Simulation summary

| Compound | Symmetry | Theory | Remark | ΔH$_{f}$ [eV/atom] | experimental value |
|---|---|---|---|---|---|
| CaPd3ZnAl | P2/m | DFT-PBEsol | - | -0.71 | - |
| CdHgSeTe | Pm | MS2 | doubtful: it includes the strain energy of another functional's geometry | -0.31 | - |
| Hf2 N2 Te1 | Immm | TPSS | doubtful: it includes the strain energy of another functional's geometry | -1.46 | - |
| La1 Pt1 Sb1 | P3m1 | DFT-PBEsol | - | -1.16 | - |
| La2CoSn | R3m | AM05 | doubtful: it includes the strain energy of another functional's geometry | -0.30 | - |
| Li2NbSbO6 | R-3 | optPBE-vdW | - | -2.32 | - |
| Mg1 N1 Zr3 | Pmmm | r2SCAN+SOC | - | -0.80 | - |
| NbHf5C6 | P-3m1 | SG4 | - | -0.97 | - |
| Au2 Ni1 Pd1 Sn8 | I4/mmm | MS-B86bl | - | -0.26 | - |
| Ir9 Nb2 Ti1 | P$\bar{3}$m1 | MS1 | doubtful: it includes the strain energy of another functional's geometry | -0.71 | - |
| Cu2 Sn1 Te3 | Imm2 | DFT (LDA) | doubtful: it includes the strain energy of another functional's geometry | -0.08 | Cu2 Sn1 Te3 (phase not stated): formation enthalpy = -118.7 kJ/mol (298 K, EMF) |
| Au1 Na1 Se2 Sr1 | P2/c | OFR2 | - | -1.24 | - |
| Cu2ZnGeTeSe3 | P1 | SevenNet-l3i5 (machine-learned potential) | - | -0.32 | - |
| Ga1 Ru8 | I4/mmm | r2SCAN+rVV10 | - | 0.03 | - |
| S2 Se1 Te1 Zn4 | Cm | DFT (r2SCAN) | - | -0.79 | - |
| As6 Ga7 N1 | R3 | PET-OMat-S (machine-learned potential) | - | -0.29 | - |